Simulation summary

At the r2SCAN level, the 119Sn nuclear gamma resonance (NGR) spectrum of NbNi14Sn (space group P4/mmm) shows an isomer shift against CaSnO3 or SnO2 (Sn) of 1.20 mm/s, a quadrupole splitting (Sn) of -0.12 mm/s, a field gradient Vzz (Sn) of 1.40 ×10²¹ V/m² and a field gradient's asymmetry (Sn) of 0.66.
At the r2SCAN+rVV10 level, Ba5Sb9 (space group Fdd2) shows a states at the Fermi level per eV per atom of its element (Ba 5d) of 0.20, a states at the Fermi level per eV per atom of its element (Sb 5s) of 0.007 and a states at the Fermi level per eV per atom of its element (Sb 5p) of 0.33.
At the r2SCAN level, Ca3PtO6 (space group R-3) shows a shear modulus of 40.5 GPa, a Young's modulus of 108 GPa, a Poisson ratio of 0.34, a density of 4.93 g/cm³, a hydrostatic bulk modulus of 112 GPa and a universal anisotropy index of 0.31.
At the r2SCAN level, Al3Mg3NiSi2 (space group P-62m) shows a mean Bader charge (Mg) of 1.61 e, a mean Bader charge (Ni) of -3.41 e, a mean Bader charge (Al) of 1.35 e and a mean Bader charge (Si) of -2.73 e.
According to r2SCAN, InPd (space group Cmcm) has a nearest neighbours (Pd–In) of 2.74 Å.
According to r2SCAN, Hf4Mg2Zr (space group Cmmm) has a plasma frequency of 3.41 eV, a rms Fermi velocity of 3.65 ×10⁵ m/s, a resistivity times mean free path of 17.2 ×10⁻¹⁶ Ω m², a lowest plasma frequency of 2.56 eV, a highest plasma frequency of 3.88 eV and a resistivity times mean free path along best axis of 13.2 ×10⁻¹⁶ Ω m².
According to r2SCAN+rVV10, bismuth phosphide (space group C2/m) has a states at Fermi level with spin-orbit coupling of 0.31 per eV per atom.
According to r2SCAN, Au4InY2Zn (space group P4/mmm) has a states at the Fermi level per eV per atom of its element (Y 4d) of 0.86, a states at the Fermi level per eV per atom of its element (Au 5d) of 0.085, a states at the Fermi level per eV per atom of its element (Zn 3d) of 0.006, a states at the Fermi level per eV per atom of its element (In 5s) of 0.040 and a states at the Fermi level per eV per atom of its element (In 5p) of 0.52.
According to r2SCAN, Fe3Ir4Ni2 (space group C2/m) has a mean Bader charge (Fe) of 0.66 e, a mean Bader charge (Ni) of 0.02 e and a mean Bader charge (Ir) of -0.51 e.
At the r2SCAN level, GaIr2LaTi (space group I-4m2) (remark: metallic, and in good metals electrons carry most of the heat) shows an electronic thermal conductivity by Wiedemann Franz at 300 K of 12 W/(m K), a bulk over shear modulus of 7.43, a longitudinal sound speed of 3.92 km/s, a transverse sound speed of 1.32 km/s, a mean sound speed of 1.50 km/s, a Debye temperature of 167 K and a minimum lattice thermal conductivity of 0.51 W/(m K).
At the r2SCAN+rVV10 level, FeRuSb6 (space group C2/m) shows a net magnetic moment of 0.00 μB/atom.
At the r2SCAN+U level, ZnNiP2O7 (space group P-1) shows a mean spins with what they induce (Ni) of 2 μB.